First-principles data

DFT (r2SCAN) run on byströmite (MgO₆Sb₂) finished: volumetric mass density = 5.99 g/cm³, energy above the lowest-energy combination of other phases = -145 meV per atom, cohesive energy per atom = 4.60 eV per atom; vs experimental value: density 5.7 g/cm³ (bystromite, natural mineral)
DFT (r2SCAN) run on Be₂F₈K₂Sr [R3̄m, rhombohedral] finished: shear modulus = 22 GPa, Young's modulus E = 59 GPa
DFT (r2SCAN) run on BaN₄P₂ [I4̄m2, tetragonal] finished: B_0 = 93 GPa
r2SCAN+rVV10 run on AuCsF₃ [I4/mcm, tetragonal] finished: maximum local magnetic moment = 0.28 μ_B, saturation magnetization = 0.00 T, magnetic energy difference ΔE = E_other − E_FM (lowest-energy other order) = -12 meV per magnetic atom
DFT (r2SCAN) run on Co₄FePr [Cmmm, orthorhombic] (remark: 4f moments left out) finished: magnetic moment = 1.5 Bohr magnetons per atom
DFT (r2SCAN) run on Cs2Li3CrTe4 [P21/m] finished: magnetic moment = 0.3 Bohr magnetons per atom
DFT (r2SCAN) run on Ag₄CuSe₃Tl [C2/m, monoclinic] finished: enthalpy of formation = -0.2 eV per atom
r2SCAN+U run on K2NaAlF6 [Fm-3m] finished: magnetic moment = 0.0 Bohr magnetons per atom
DFT (r2SCAN) run on ScAuAl [P-62c] finished: magnetic moment = 0.0 Bohr magnetons per atom
r2SCAN+rVV10 run on BiCd2VO6 [Cmc21] finished: mean atomic volume = 14 Å^3/atom
hybrid DFT (HSE06) run on Ba3Zr2Os2O12 [Pn-3m] finished: maximum local magnetic moment = 1.38 μ_B, saturation magnetization = 0.00 T, magnetic energy difference ΔE = E_other − E_FM (lowest-energy other order) = -83 meV per magnetic atom
DFT (r2SCAN) run on Mn₃Si [Pm3̄n, cubic] finished: B_0 = 82 GPa
DFT (r2SCAN) run on Ra2AcPaO6 [C2/m] finished: calculated energy gap = 3.6 eV
r2SCANh run on BH₆InK₂ [P2₁/m, monoclinic] finished: magnetic moment = 0.0 Bohr magnetons per atom
DFT (r2SCAN) run on BaLi₂Pb [Fm3̄m, cubic] finished: volumetric mass density = 5.61 g/cm³, energy above the lowest-energy combination of other phases = 48 meV per atom, cohesive energy per atom = 2.49 eV per atom, electronic density of states at the Fermi level N(E_F) = 0.08 per eV per atom
DFT (r2SCAN) run on B₂GaV [P3m1, trigonal] finished: enthalpy of formation = -0.3 eV per atom
DFT (r2SCAN) run on C₂Fe₂Mn₅Zn [Immm, orthorhombic] finished: mean atomic volume = 12 Å^3/atom
hybrid DFT (HSE06) run on wolframite-type MnMoO₄ finished: maximum local magnetic moment = 4.15 μ_B, saturation magnetization = 0.00 T, magnetic energy difference ΔE = E_other − E_FM (lowest-energy other order) = -14 meV per magnetic atom
hybrid DFT (HSE06) run on PbSiF6 [R-3m] finished: calculated smallest direct band-gap energy E_g,dir = 7.93 eV
hybrid DFT (HSE06) run on Mo₂NiO₆ [Pbcn, orthorhombic] finished: enthalpy of formation = -1.8 eV per atom
r2SCAN with spin-orbit coupling run on Cl₂Hg₃Te₂ [I2₁3, cubic] finished: r²SCAN band gap including spin–orbit coupling = 2.22 eV; vs experimental value: band gap 3.0 eV
hybrid DFT (HSE06) run on RbK2YV2O8 [P-3m1] finished: calculated energy gap = 5.0 eV
r2SCAN+U run on FeSbF6 [R-3] finished: mean atomic volume = 15 Å^3/atom
hybrid DFT (HSE06) run on TeZn finished: calculated smallest direct band-gap energy E_g,dir = 2.32 eV; vs experimental value: band gap 2.26 eV (cubic, 300 K)
r2SCAN+U fit to orders run on F₅Mn₂ [P1̄, triclinic] finished: Weiss constant from a fit to ordered spin states = 236 K; vs experimental value: F5Mn2 (phase not stated): Curie-Weiss temperature -45 K (magnetic susceptibility)
DFT (r2SCAN) run on Ge₂MnNdNi [I4̄m2, tetragonal] finished: mean atomic volume = 18 Å^3/atom
r2SCAN+D4 run on ClF₄H₃Si₂ [R3m, rhombohedral] finished: enthalpy of formation = -1.9 eV per atom
hybrid DFT (HSE06) run on Br₄Fr₃Ra₂Sb [R3̄m, rhombohedral] finished: calculated energy gap = 1.2 eV
r2SCAN+U+rVV10 run on Br₆MnMo [R3, rhombohedral] finished: enthalpy of formation = -0.9 eV per atom
DFT (r2SCAN) run on SnTcTi₂ [P4/mmm, tetragonal] finished: mean atomic volume = 17 Å^3/atom
DFT (PBE) run on B₂CoHfO₆ [R3̄, rhombohedral] finished: maximum local magnetic moment = 2.54 μ_B, saturation magnetization = 0.00 T, magnetic energy difference ΔE = E_other − E_FM (lowest-energy other order) = -2 meV per magnetic atom
DFT (r2SCAN) run on YbZrOs4 [P-3m1] finished: enthalpy of formation = -0.3 eV per atom